DFT results

With r²SCAN+rVV10//rev-vdW-DF2, we obtain for Al(CH3)3 adsorbed on Mo(110) precovered with 4.5 N(CH3)2 per nm² (1.12 nm² cell) (remark: the same calculation in rev-vdW-DF2 missed its lab check on clean surfaces; an adsorbed state may be short-lived; it binds differently on the clean surface) a weakening of adsorption relative to the clean surface (positive if weaker) of 1.65 eV.

Calculations on the dissociation of adsorbed CH₃OH to adsorbed CH₂OH and H on Rh(211) with 1.7 preadsorbed acetylacetonate ligands per nm² (1.78 nm² cell, acac: acetylacetonate) with harmonic transition-state theory on rev-vdW-DF2 (remark: this method missed its lab check on clean surfaces' barriers; the barrier may be too high, as the path starts above the reactants' lowest state) yield a log₁₀ of the forward rate constant k_f (s⁻¹) at 200 °C of 6.5, a log₁₀ of the forward rate constant k_f (s⁻¹) at 300 °C of 7.7, a log₁₀ of the forward rate constant k_f (s⁻¹) at 400 °C of 8.5 and a log10 of the reverse reaction rate per site in s⁻¹ at unit coverages and 300 °C of 5.9.

Calculations on F on O's site in amorphous In-Ga oxide (In:Ga = 1:2) (at an O site originally bonded to Ga at 1.87 Å, Ga at 1.88 Å, Ga at 2.04 Å, Fermi level at the conduction band minimum, against ½F2 and ½O2) with HISS (remark: a learned potential made the glass; not checked against measurements; one site in one model; includes a lasting rearrangement of the glass) yield an energy required to form the defect in charge state +1 of 0.14 eV.

Calculations on the Si–N bond-breaking reaction of Si(NHSiH₃)(NH₂)₂-NH₂ (a cluster representing silicon nitride) with HF and HCl in water (associative route in 1 M pre-associated etchant with 3 extra explicit solvent waters) with r²SCAN-D4/SMD//B3LYP-D4 (remark: this method missed its lab check) yield a Gibbs free energy of the reactant complex relative to the separated reactants at 25 °C of -39.3 kJ mol⁻¹, a relative Gibbs energy of TS1 (Si-O formation, 25 °C, separated reactants taken as zero) of -17.8 kJ mol⁻¹, a free-energy difference at 25 °C (first intermediate, an adduct, minus separated reactants) of -48.2 kJ mol⁻¹, a ΔG of the second intermediate vs. separated reactants (adduct, 25 °C) of -53.7 kJ mol⁻¹, a ΔG(separated reactants → adduct IM3) at 25 °C of -87.9 kJ mol⁻¹ and a Gibbs free energy of the fourth intermediate (adduct) relative to the separated reactants at 25 °C of -91.5 kJ mol⁻¹.

Calculations on (Ca, Hf) co-substituted perovskite BaTiO₃ (2 Ca on Ba sites and 2 Hf on Ti sites per 8 formula units) (monoclinic Cm, one special quasirandom structure, stress-free, pseudocubic axes a ≤ b ≤ c) with PBEsol on r²SCAN+rVV10 geometries (remark: not checked against measurements) yield a mean Z*_aa(O) of -2.98 e, a site-averaged b-axis Born effective charge of oxygen of -2.98 e and a site-averaged BEC of O along c of -2.72 e.

With rev-vdW-DF2, we obtain for one Na atom adsorbed on O-covered TiN(111) (1 ML O at the positions of the next N plane) (remark: the same calculation in r2SCAN+rVV10 missed its lab check on metal adatoms; an idealized termination) an adatom binding energy relative to the free atom (negative = bound) of -2.872 eV.

With DFT (r2SCAN), we obtain for substitutional F on the O site in amorphous Ga-Zn-O (Ga:Zn = 1:1) (on a fourfold-coordinated O site with Ga (1.92, 1.96 Å) and Zn (2.00, 2.21 Å) neighbors in the defect-free host) (remark: a learned potential made the glass; not checked against measurements; one site in one model) an E_c − ε(-1/+1) of -0.53 eV.

Calculations on aqueous [Ru(C3H2O4)(OH)(H2O)4]⁻ (octahedral, singlet, ligand bound by 1 carboxyl O; ligand, in any protonation state: malonate) with ωB97M-V/SMD//B3LYP-D4 with no outer waters yield an IAO-derived charge on the ruthenium atom of 0.87 e, an intrinsic atomic orbital charge on the malonate ligand of -1.57 e, an average IAO charge per water ligand of 0.09 e, a q_IAO(OH ligand) of -0.67 e and a highest IAO charge on any H atom of 0.429 e.

With DFT-PBEsol, we obtain for rock-salt MgO with 4 Ga for Mg and 2 Mg vacancies in 16 formula units (lowest arrangement found, stress-free, space group C2/m, pseudocubic axes a ≤ b ≤ c) (remark: the same calculation in PBEsol on the r2SCAN+rVV10 structure missed its lab check) an ε_∞,aa of 3.44, an optical dielectric constant along the b axis of 3.46 and a clamped-ion dielectric constant in the c direction of 3.55.

With PBEsol on HSE06 geometries, we obtain for interstitial Si (charge +2; 6.8 Å into the amorphous Si3N4 from the interface; nearest its centre are Si at 0.0 Å, N at 1.7 Å and N at 1.7 Å) in a stack of SiO₂/Si₃N₄ stack (remark: atoms' shifts narrowly missed their lab check; one small model of the interface; includes a wider rearrangement of the stack; a bond of the stack has broken) a defect-induced initial-state N 1s binding-energy shift for one atom 1.7 Å from the defect center (lower-valued of 2 site types at that distance) of 0.16 eV, a defect-induced initial-state N 1s binding-energy shift for one atom 1.7 Å from the defect center (higher-valued of 2 site types at that distance) of 0.93 eV, a defect-induced initial-state N 1s binding-energy shift for one atom 1.8 Å from the defect center (lower-valued of 2 site types at that distance) of 0.65 eV, a defect-induced initial-state N 1s binding-energy shift for one atom 1.8 Å from the defect center (higher-valued of 2 site types at that distance) of 1.11 eV, a defect-induced initial-state Si 2p binding-energy shift for one atom 2.8 Å from the defect center (lower-valued of 2 site types at that distance) of 0.26 eV and a defect-induced initial-state Si 2p binding-energy shift for one atom 2.8 Å from the defect center (higher-valued of 2 site types at that distance) of 0.59 eV.

Calculations on a Ni interstitial (Niᵢ) in α-Al₂O₃ (total magnetization (μB): 2 for q = +2, 1 for q = +1) with DD-r²SCAN (remark: from an extrapolated curve; such barriers missed their lab check, and real ones can be far lower) yield a classical electron capture barrier at charge +2 from the configuration coordinate diagram of 1.03 eV.

Calculations on Ta on Al's site in wurtzite AlN (space group P63mc) (net spin 0 μB at charge +2 and 1 μB at charge +1) with DFT (r2SCAN) (remark: such energies were too low in their lab check) yield a vertical optical emission energy, conduction band to defect, charge +2 before capture of 1.28 eV, a vertical electron photoionization energy of the defect in charge state +1 of 2.87 eV, a vertical PL energy, valence band hole captured by the defect at q = +1 of 2.03 eV and a Franck-Condon photoionization energy for hole release from charge +2 of 3.63 eV.

With r²SCAN+rVV10, we obtain for the band of the O-H stretch of weakly hydrogen-bonded OH bonded to Ga and Si (one mode per cell) at the reacting site before the step Ga-O-H* + HfCl4 → Ga-O-HfCl3* + HCl (earlier: GaMe3 binds at O-H and loses Me as CH4, then H2O replaces the grafted group's Me with OH, releasing CH4 (twice)) on α-cristobalite SiO2(101) with 4.9 single silanols per nm² (1.6 nm² cell) (remark: not checked against measurements) an IR intensity per cell with the field normal to the surface of 0.8 km/mol.

With DFT (r2SCAN), we obtain for a Zn atom (neighbours O at 1.87, 1.96 and 1.98 Å; nearest metal In at 3.19 Å; 2.28 Å from the defect) at an O vacancy (charge +2; the missing O was bonded to 2 In and 2 Zn; nearest metals Zn at 2.3 Å, In at 2.3 Å, In at 2.4 Å, Zn at 2.9 Å and Zn at 3.2 Å) in amorphous In-Ga-Zn-O (In:Ga:Zn = 1:1:2) (remark: such values missed their lab check; a learned potential made the glass; includes a lasting rearrangement of the glass) a ⁶⁷Zn quadrupolar coupling constant C_Q of 49.3 MHz and an electric field gradient asymmetry parameter of 0.57.

Calculations on the removal of one surface atom as Nb(g) on initially clean Nb(110) after adsorption of 13.0 H atoms per nm² (0.92 nm² surface cell) with RPBE//r²SCAN+rVV10 (remark: not checked against measurements; an upper bound) yield an energy of removal at the most favourable site found, using surface ligands where any are needed of 7.98 eV.

With r²SCAN-D4//ωB97X-D3(BJ), we obtain for the gas-phase ion-pair formation e⁻ + Co(acac)(CO) → Co(CO)⁺ + acac⁻ + e⁻ (acac: acetylacetonato) (remark: not checked against measurements) a thermodynamic threshold (T = 0 K) of 9.17 eV.

Calculations on H diffusion along the coincidence-site-lattice interface between Rh(111) and Ta-terminated WC-structured TaN(0001) (periodic interface cell with 16:13 surface cells, 13.9° between the lattices, TaN strain 1.5% × 1.5%) with DFT (r2SCAN) (remark: this method missed its lab check; an idealized interface) yield an E(substitutional H) − E(most stable H state there) of 1.41 eV and an energy of H in the interstitial position above its ground-state configuration there of 0.00 eV.

Calculations on P on Ge's site in Ge4SeS3 (space group P-1) (an ordered alloy, on the 2i site with 2 S + 1 Se neighbours at a mean 2.47 Å, in the growth that favours it most, with chemical potentials relative to the elements of -0.09 eV for P and 0 eV for Ge) with r²SCAN+rVV10 with HSE06 band edges (remark: not checked against measurements) yield a formation energy at the VBM for charge state +1 of 0.37 eV, a formation energy at the VBM for charge state 0 of 1.60 eV, a formation energy at the VBM for charge state -1 of 2.37 eV and a defect formation enthalpy with the Fermi energy at midgap of 1.17 eV.

With DD-RSH-CAM, we obtain for a Ti interstitial (Tiᵢ) in cubic CeO₂ (remark: a lower state may be missing; a further charge may be stable; this method missed its lab check) a max. stable charge state q of 4 e and a lowest stable net charge of 0.00 e.

Calculations on Hf₀.₇₅Zr₀.₂₅O₂ (polar orthorhombic Pca2₁) doped with Sc on 6.25% of the cation sublattice and charge-balanced by vacancies on 1.56% of O sites (σ = 0, Hf₂₃Zr₇Sc₂O₆₃ SQS (one configuration), homogeneous P reversal through P4_2/nmc) with r²SCAN+rVV10 (remark: this method missed its lab check; real films switch at far lower fields) yield a forward intrinsic coercive field (maximum-slope estimate from the switching path) of 13.5 MV/cm and an E_c,int from the path's maximum slope, backward direction of 13.2 MV/cm.

Calculations on the Al-W pair (AlZr–WHf) in hafnium zirconium oxide (HfZrO₄) (space group Pc) (polar orthorhombic phase, Hf and Zr in alternate (001) planes, charge -2, spin 3/2, about C1 symmetry, nucleus: W with 6 O at 2.08 to 2.24 Å, part of the defect and with the most spin) with hybrid DFT (HSE06) (remark: transition-metal guests' couplings missed their lab check; the orbital term is left out, and may be large; the isotropic part lacks core polarization; in a test radical the isotropic part was over 25% off the all-electron value) yield an axial hyperfine parameter b for ¹⁸³W (with A∥ = a + 2b) of -2.45 MHz.

Calculations on the B-Cl pair (BC–ClC) in 4H-CSi (space group P6₃mc) (4H, Q = -1, total spin S = 1/2, one h and one k C site, approximate C1 site symmetry) with r²SCAN on HSE06 geometries yield a N↑ − N↓ summed over all B atoms of 0.00 electrons, a N↑ − N↓ summed over all C atoms of 0.31 electrons, a N↑ − N↓ summed over all Cl atoms of 0.02 electrons and a N↑ − N↓ summed over all Si atoms of 0.67 electrons.

With DFT (r2SCAN), we obtain for an In atom (bonded to 6 O; 3.65 Å from the defect) at an O vacancy (charge 0; the missing O was bonded to 1 In and 2 Zn; nearest metals In at 1.3 Å, Zn at 1.7 Å, Zn at 2.7 Å, Zn at 2.8 Å and Zn at 3.2 Å) in amorphous In-Ga-Zn-O (In:Ga:Zn = 5:1:6) (remark: not checked against measurements; a learned potential made the glass; includes a lasting rearrangement of the glass; with the core hole its sign may differ) an initial-state In 1s binding energy relative to the average for indium in the defect-free film of 0.01 eV and an In 1s BE shift (initial state only, same atom, defective minus pristine) of 0.13 eV.

With RPBE//rev-vdW-DF2, we obtain for SiCl₂CH₃(a) → SiClCH₃(a) + Cl(a) on Ti₅Si₃(0001)-Si/Ti (remark: the program warned about an electronic state; no saddle was found on the path) a forward barrier on the proposed reaction coordinate, measured from the adsorbed reactant of 0.48 eV.

Calculations on an In atom (bonded to 5 O at 2.08 to 2.32 Å) (the lower in coupling of 2 such) in amorphous In-Ga-Zn oxide (In:Ga:Zn = 5:1:3) (defect-free, quenched sample 6) with HSE06 on r²SCAN geometries (remark: such values missed their lab check, which had only other elements; a learned potential made the glass) yield a C_Q(¹¹⁵In) of 243 MHz.

Calculations on the reaction Ru(cymene)(tmm)* → Ru(cymene)* + tmm* on Ru(0001) precovered with 3.8 NH per nm² (1.59 nm² cell, cymene: p-cymene, tmm: trimethylenemethane) with harmonic transition-state theory on RPBE//rev-vdW-DF2 (remark: the path may rise further; only an estimate, as no saddle converged; may be too fast, as any rise to the separated fragments isn't counted) yield a common logarithm of the reaction probability per surface collision from the gas phase at 300 °C, layer blocking not included of -30.3.

Calculations on Ir on Sn's site in rutile SnO2 (space group P42/mnm) (charge +2, spin 1/2, about D2h symmetry, nucleus: Sn with 6 O at 2.04 to 2.16 Å, 3.75 Å from the atom with the most spin, mean of 4 alike) with hybrid DFT (HSE06) (remark: the isotropic part lacks core polarization) yield a tin-119 hyperfine tensor eigenvalue with the smallest absolute value of 18.7 MHz, an intermediate-magnitude principal value of the ¹¹⁹Sn hyperfine tensor of 19.2 MHz and a principal ¹¹⁹Sn hyperfine coupling constant of largest magnitude of 20.9 MHz.

Calculations on an O atom (bonded to 1 In and 2 Ga at 1.78 to 2.09 Å) in amorphous In-Ga-Zn oxide (In:Ga:Zn = 3:2:1) (defect-free, quenched sample 8) with HSE06 on r²SCAN geometries (remark: such values missed their lab check; a learned potential made the glass) yield a ¹⁷O QCC (C_Q) of 5.27 MHz.

Calculations on dissolved Ti in VN (space group P-6m2) (rich limits set by the pure elements or spontaneous vacancies, ignoring other compounds) with PBEsol on r²SCAN geometries (remark: the same calculation in r2SCAN missed its lab check) yield an activation energy for V-vacancy-mediated diffusion at equilibrium under V-rich conditions, referenced to the most stable site of 7.16 eV and an equilibrium E_a for V-vacancy-assisted diffusion from the ground-state site, N-rich of 4.40 eV.

With hybrid DFT (HSE06), we obtain for O-vacancy defect near the interface of an amorphous ZrO₂ film on amorphous Al₂O₃ (a-Al₂O₃ side, 0.0 Å from interface 1, local coordination 2 Al + 1 Zr, Fermi level at the valence band maximum of a-ZrO₂, O₂ molecule reference) (remark: one site in one model; not checked against measurements) a formation energy of the 0 charge state of 6.23 eV.

Calculations on polar orthorhombic (Pca21) Hf0.5Zr0.5O2 with Ba on 3.12% of the cation sites and compensating vacancies on 1.56% of the O sites ((111) film at 0% biaxial strain, one quasi-random Zr16Hf15BaO63 cell, uniform polarization reversal with oxygen crossing the cation planes, through Pbcm) with r²SCAN+rVV10 (remark: this method missed its lab check; real films switch at far lower fields) yield a forward intrinsic coercive field (maximum-slope estimate from the switching path) of 17.1 MV/cm and an E_c,int from the path's maximum slope, backward direction of 16.0 MV/cm.

With ωB97X-D3(BJ), we obtain for gaseous TeMePh⁺ (doublet, cation of: methyl(phenyl)tellurium) a net atomic charge of tellurium in the Hirshfeld scheme of 0.59 e, a Hirshfeld partial charge on the methyl (Me) ligand of 0.13 e, a Hirshfeld partial charge on the phenyl group of 0.28 e, a Hirshfeld ρ_s(Te) of 0.72, an integrated Hirshfeld spin density on the methyl group of 0.04 and a phenyl ligand spin population (Hirshfeld) of 0.24.